DFT results

We ran DFT (r2SCAN) on La<sub>2</sub>Rh<sub>4</sub>ZnSb<sub>3</sub> in No. 115 and found that its DOS(E<sub>F</sub>) is 0.50 per eV per atom.